DFT results

Crystal & Space group & System & Method & Remark & Result \\
\hline
protolytic cleavage of a ligand from ZrCl₄ by (CH₃)₂NNH₂ yielding Zr(CH₃N(CH₃)NH)Cl₃ and HCl in the gas phase & - & - & PBE0-D3(BJ)//ωB97X-D3(BJ) & the same calculation in ωB97M-V missed its lab check on activation energies; the saddle lies below the separated products & activation enthalpy at 298 K (from separated reactants, singlet path) 4.9 kJ/mol \\
GaAs & - & $\mathrm{Ga_{As}}$–$\mathrm{Ga_{As}}$ center, charge -1, spin 1/2, about C1 symmetry, nucleus: Ga with 4 Ga at 2.37 to 2.53 Å, part of the defect, 3.59 Å from the atom with the most spin & HSE06 hybrid DFT & sensitive to the k-mesh; rough, as it's sensitive to the k-mesh; the isotropic part lacks core polarization & principal ⁶⁹Ga hyperfine value (smallest in size) 2.92 MHz; principal ⁶⁹Ga hyperfine value (middle in size) -6.03 MHz; principal ⁶⁹Ga hyperfine value (largest in size) 12.3 MHz \\
cubic yttrium sesquioxide & Ia-3 & Mn on the Y site, Y site type: 6 × O at mean 2.28 Å, spin polarization 4 μB at q = 0 and 5 μB at q = -1 & HSE06 hybrid DFT & such energies were too low in their lab check & vertical emission energy if radiative (electron capture at charge 0) 1.12 eV; vertical photoionization energy (electron release from charge -1) 4.61 eV \\
one Cl guest atom on suspended monolayer graphene with a V$_{2}$ vacancy in which the 4 rim carbons are replaced by N & - & where it lands & r2SCAN+rVV10 & - & harmonic wavenumber of the guest with the sheet held still (highest mode) 134 cm-1 \\
a-In-Ga-O (cation ratio In:Ga = 1:2) & - & O atom (bonded to 1 In and 3 Ga; to 1 In and 2 Ga without the defect; 3.87 Å from the defect) at an O vacancy (charge 0; the missing O was bonded to 1 In and 2 Ga; nearest metals In at 1.6 Å, Ga at 1.7 Å, Ga at 2.4 Å, Ga at 3.2 Å and Ga at 3.7 Å) & r2SCAN meta-GGA & not checked against measurements; a learned potential made the glass; with the core hole its sign may differ & initial-state O 1s binding-energy shift (relative to its element's mean in the defect-free film) 0.39 eV; initial-state O 1s binding-energy shift (relative to the same atom without the defect) 0.33 eV \\
(101) surface of α-cristobalite SiO$_{2}$ with a single-silanol density of 4.9 nm⁻² & - & Sb atom (in Br2Sb; bonded to 2 Br, and to O of the surface) of the adsorbed product of the step O-H* + SbBr3 → O-SbBr2* + HBr, coverage 0.61 per nm² & HSE06 ΔSCF on r2SCAN+rVV10 geometries & not checked against measurements; the product may have lower forms; less sure, as electrons probably drifted into a level that the hole pulls down & core-level Sb 3d5/2 binding-energy shift (relative to Sb bonded to 3 Br in gaseous SbBr3) -0.70 eV \\
first-order saddle point on the gas-phase protolysis pathway from Hf(CH$_{3}$O)$_{3}$(OH) + H$_{2}$O to Hf(CH$_{3}$O)$_{2}$(OH)$_{2}$ + CH$_{3}$OH & - & singlet path & ωB97X-D3(BJ) & - & H-O distance (forming bond) 1.18 Å; H-O Mayer bond order (forming bond) 0.50 \\
initially adsorbate-free Si(111)-(2×2) with adatoms and rest atoms, bearing 3.9 adsorbed HF per nm² & - & 1.53 nm² cell & RPBE//r2SCAN+rVV10 & a rebuilt layer, which a real surface needn't reach; r2SCAN+rVV10 missed its lab check on level shifts & shift of the vacuum level from the unmodified surface (against the potential deep in the slab) 0.52 eV \\